Calculated properties

PBEsol run on Bi2FeAlO6 (C2/m), pressure: 8 GPa finished: lattice constant a = 5.356 Å, lattice constant b = 5.248 Å, lattice constant c = 7.490 Å, density = 9.416 g/cm³, mean distance to the nearest neighbour = 1.953 Å, shortest distance from Al to its first shell of neighbours = 1.855 Å
AM05 run on half-Heusler ScPtSb (F-43m) finished: formation energy = -1.17 eV per atom
PBEsol run on Mg2Cd2I5Cl3, two-dimensional structure, isotropic in-plane strain of +2% finished: electron affinity = 4.02 eV
PBEsol run on In2NSb (P3m1) finished: density = 6.489 g/cm³, mean distance to the nearest neighbour = 2.337 Å, lattice constant a = 3.876 Å, lattice constant c = 7.186 Å, mean distance from the Sb site to its 4 nearest neighbours = 2.805 Å
PBE+D3 run on Mg2Cd2O3S (P4/mmm) (remark: doubtful: the gap is so narrow that the bands may be inverted) finished: hole mass (harmonic mean over directions) = 0.561 m_e
PBEsol run on Zr6AlSiC4 (P-6m2) finished: density = 5.920 g/cm³, mean distance to the nearest neighbour = 2.383 Å, lattice constant a = 3.309 Å, lattice constant c = 19.24 Å, mean distance from the Zr site to its first shell of neighbours = 2.308 Å
revPBE run on GaIn3N4 (P-43m) finished: volume = 15.5 Å³ per atom
PBEsol run on SnSi4C5 (I-4m2) (remark: doubtful) finished: hole mass (harmonic mean over directions) = 0.524 m_e